Calculated properties

hexagonal La2O3 [P-3m1], N on O's site next to a vacancy of O, charge 0, spin 1/2, on the O site with 6 La at a mean 2.73 Å and the O site with 4 La at a mean 2.39 Å, about Cs symmetry, nucleus: La with 6 O at 2.30 to 2.71 Å, 3.91 Å from the atom with the most spin, mean of 2 alike by HSE → Voronoi atomic spin population ρ 0.130 electrons, s-projected spin magnetization within the atom's PAW sphere 0.003 electrons, p-orbital spin population in the atom's PAW sphere 0.010 electrons, d-orbital spin population in the atom's PAW sphere 0.016 electrons, f-orbital spin population in the atom's PAW sphere 0.005 electrons
gaseous SiClBrI, name: bromochloroiodosilyl radical by G0W0@ωB97X-D3(BJ)//ωB97X-D3(BJ) (remark: not checked against measurements) → IE of occupied level 7, numbered from the top with degenerate levels merged 12.2 eV, IE of occupied level 8, numbered from the top with degenerate levels merged 12.9 eV, IE of occupied level 9, numbered from the top with degenerate levels merged 13.3 eV, IE of occupied level 10, numbered from the top with degenerate levels merged 13.6 eV, IE of occupied level 11, numbered from the top with degenerate levels merged 13.9 eV, IE of occupied level 12, numbered from the top with degenerate levels merged 14.2 eV
GaN (gallium nitride), vacancy on the Ga sublattice complexed with Zn on the Ga site, charge -1, spin 3/2, about C1 symmetry, nucleus: N with 3 Ga at 1.93 Å, 3.6 Å from the atom with the most spin by HSE → smallest-magnitude principal value of the ¹⁴N hyperfine tensor -0.63 MHz, nitrogen-14 hyperfine interaction tensor eigenvalue with the middle absolute value -0.72 MHz, largest-magnitude principal value of the ¹⁴N hyperfine tensor 37.1 MHz, core polarisation term of the ¹⁴N isotropic HFCC -12.9 MHz
reaction SiH3N(CH3)2* → SiH2N(CH3)2* + H* on Si-terminated tetragonal MoSi2(112) precovered with 3.6 (Cp) per nm², 1.65 nm² cell by RPBE//rev-vdW-DF2 (remark: the layer rearranges into a higher form than its reference, and a lower one may exist; the search may have missed a lower arrangement of the layer; the reactant is unbound in this method, so this means little) → reaction barrier measured from the adsorbed reactant 1.97 eV
gas-phase dissociative electron attachment e⁻ + LaCp2Br → LaCpBr + Cp⁻ by r2SCAN-D4//ωB97X-D3(BJ) (remark: not checked against measurements) → 0 K thermochemical limit for the reaction 2.46 eV
amorphous GeSe2, reaction Ge-Se + H2S → Ge-SH + H-Se of one molecule with one Ge-Se bond, at one 2.38 Å bond picked for a low product, with the attacked Ge bonded to 4 Se, and the leaving Se to 2 Ge at an angle of 81° to the bond, with the molecule beside it, before it reacts by r2SCAN+rVV10 (remark: a learned potential made the glass) → Bader atomic charge Q of the attacked germanium centre 0.99 e, Bader charge q(Se) of the leaving atom -0.47 e, Bader charge of the molecule-derived S 0.04 e, net atomic charge of the transferred H from Bader analysis -0.02 e
amorphous In-Ga-Zn oxide (In:Ga:Zn = 2:1:3), Ga atom (bonded to 5 O; 3.63 Å from the defect) at an O vacancy holding two H (charge +2; as one H on metal and a hydroxyl; the missing O was bonded to 3 In and 1 Zn; nearest metals In at 2.1 Å, In at 2.1 Å, Zn at 2.5 Å, In at 2.6 Å and Zn at 3.2 Å) by LAK on r2SCAN geometries (remark: such values missed their lab check; a learned potential made the glass; the sign means little, as η is near 1) → ⁷¹Ga NMR quadrupolar coupling parameter C_Q -9.2 MHz
CH₃ adsorbate on the CoSi(100) slab with mixed Co–Si termination and a pre-existing adlayer of 3.4 CH₂CHCH₂ units per nm², 1.17 nm² cell by rev-vdW-DF2 → net Bader charge of the adsorbate -0.30 e, change in surface work function after adsorption 0.09 eV, highest-frequency harmonic mode of the adsorbate 3013 cm^-1
amorphous GaZnO_x (Ga/Zn = 1/1), Zn atom (bonded to 4 O at 1.92 to 2.13 Å), defect-free, quenched sample 6 by r²SCAN (remark: such values missed their lab check; a learned potential made the glass) → zinc-67 quadrupolar coupling C_Q 31.7 MHz, quadrupole asymmetry parameter η 0.36
α-cristobalite SiO2(101) with 4.9 single silanols per nm², C atom (in C8H23HfN4; bonded to 3 H and N; C-N 1.47 Å; one of 2 alike) of the adsorbed product of the step O-Hf(NEtMe)3* + Me2NNH2 → O-Hf(NEtMe)2(NHNMe2)* + HNEtMe (earlier: Hf(NEtMe)4 binds at O-H and loses NEtMe as HNEtMe), coverage 0.61 per nm² by r2SCAN ΔSCF on r2SCAN+rVV10 geometries (remark: not checked against measurements; the product may have lower forms) → core-level C 1s binding-energy shift (relative to C bonded to 3 H and N in gaseous Me2NNH2, a mean over 2 such atoms) -0.15 eV, initial-state part of the C 1s shift (relative to C bonded to 3 H and N in gaseous Me2NNH2, a mean over 2 such atoms) 0.77 eV, final-state (screening) part of the C 1s shift (relative to C bonded to 3 H and N in gaseous Me2NNH2, a mean over 2 such atoms) -0.92 eV
aqueous cleavage of the Ge-H bond of Ge(GeH3)3-H (a cluster model of germanium) by acid hydrolysis with H3O⁺, 3 further explicit waters, etchant at 1 mol/L, direct path with no adduct by ωB97M-V/SMD//B3LYP-D4 (remark: this method missed its lab check) → electronic energy of the entrance-channel complex relative to the separated-reactant asymptote -27.8 kJ/mol, ΔEel of the TS relative to the separated reactants, concerted Ge-O formation, Ge-H breaking and 2 H transfers 86.5 kJ/mol, E_elec(PC) rel. to isolated reactants -13.1 kJ/mol
amorphous InZnO_x (In/Zn = 1/2), O atom (bonded to 2 In and 2 Zn; 2.55 Å from the defect) at two interstitial H from a split H2 (charge 0; as one H on metal and a hydroxyl; the metals nearest to either H are Zn at 1.6 Å, Zn at 2.4 Å, Zn at 2.4 Å, Zn at 2.5 Å and In at 2.6 Å) by LAK on r2SCAN geometries (remark: such values missed their lab check; a learned potential made the glass) → electric quadrupole coupling constant C_Q of the O-17 nucleus 1.66 MHz
Si [Fd-3m], interstitial Ge at the 30° Shockley partial, Burgers vector 1/6⟨112⟩, line along ⟨110⟩, glide plane (111), core structure: glide set, with its core atoms paired along the line, one defect per 15.4 Å of line by r²SCAN → nearest-neighbor distance of Ge at the dislocation core, charge state 0 2.55 Å, Löwdin Q(Ge), core site, charge state 0 -0.07 e, separation between the most favourable binding site and the centre of the dislocation core in charge state 0 0.9 Å, excess Voronoi volume, in the undecorated dislocation core, of the lowest-energy site for defect charge 0 3.7 %
tetragonal STO [I4/mcm], Nb on the Ti site complexed with Mg on the Ti site, charge -1, atom: O with 1 Nb at 1.90 Å, 1 Mg at 2.01 Å and 4 Sr at 2.64 to 2.94 Å, 1.9 Å from the defect by PBEsol ΔSCF on r2SCAN geometries (remark: such values missed their lab check) → O 1s XPS chemical shift vs. the equivalent site in the defect-free crystal 0.16 eV, O 1s core-level shift with respect to the site-averaged pristine bulk value 0.15 eV
amorphous In-Ga-Zn-O (In:Ga:Zn = 3:1:1), In atom (with a share of the trapped electrons; neighbours O at 2.17, 2.18, 2.30 and 2.35 Å; nearest metal In at 2.87 Å; 4.0 Å from the defect) at interstitial H (charge -1; as a hydroxyl; nearest metals Ga at 2.4 Å, Ga at 2.4 Å, In at 3.0 Å, In at 3.0 Å and Zn at 3.3 Å) by HSE06 ΔSCF on r2SCAN geometries (remark: not checked against measurements; a learned potential made the glass; metals trap two of the electrons, and in HSE06 such forms are almost never as stable as charge +1; includes a lasting rearrangement of the glass; without the cell's charged background, about 0.2 eV higher per unit of positive charge) → XPS chemical shift ΔEb of the In 3d level relative to its mean in the defect-free film -0.12 eV
2H-WS₂ (monolayer, free-standing), defect: CF_S by rev-vdW-DF2 (remark: such values missed their lab check) → acceptor ionization energy (-/0) 0.55 eV, charge-state transition level (-/0) under the CBM 1.32 eV, ε(0/-1) − E_vac -5.38 eV